At the r2SCAN+rVV10 level, PdNaPSe4 (space group I4/mcm, tetragonal) shows a hole effective mass m_h* in the (001) plane of 1.0 m₀ and a hole eff. mass (c direction) of 1.5 m₀. According to DFT (r2SCAN), PuRbSbO6 (space group Imma, orthorhombic) has an energy separation to the next valence band of the same spin of 0.60 eV. According to DFT (r2SCAN), RhTi3 (space group Immm, orthorhombic) has a formation enthalpy of -0.48 eV atom⁻¹. At the DFT (r2SCAN) level, ThB3H12 (space group Fm-3c, cubic) shows a magnetic moment of 0.06 μ_B/atom. According to r2SCAN+U, CoNiCa2Si4O12 (space group C2, monoclinic) has an EFG tensor eigenvalue V_zz for Ni of -0.96 ×10²¹ V/m², a nickel electric field gradient (EFG) asymmetry parameter of 0.16, a size of the Ni NMR quadrupolar coupling C_Q of 3.78 MHz, a highest zero-field quadrupole resonance frequency of the Ni nuclei of 1.90 MHz, an EFG tensor eigenvalue V_zz for Co of 10.1 ×10²¹ V/m² and a cobalt electric field gradient (EFG) asymmetry parameter of 0.46. According to DFT (r2SCAN), Pt2FeZr5 (space group Pbam, orthorhombic) has an EFG tensor eigenvalue V_zz for Fe of 14.2 ×10²¹ V/m² and an iron electric field gradient (EFG) asymmetry parameter of 0.53. According to DFT (r2SCAN), Au6YSi2 (space group P4/mmm, tetragonal) has an Y 4d projected DOS at the Fermi level (states/eV per Y atom) of 0.62, an Au 5d projected DOS at the Fermi level (states/eV per Au atom) of 0.087 and a Si 3p projected DOS at the Fermi level (states/eV per Si atom) of 0.21. At the DFT (r2SCAN) level, Mg4AgIn3 (space group P4/mmm) shows a reflectance at a wavelength of 450 nm of 78 %, a reflectance at a wavelength of 550 nm of 86 %, a reflectance at a wavelength of 633 nm of 88 % and a reflectance at a wavelength of 650 nm of 88 %.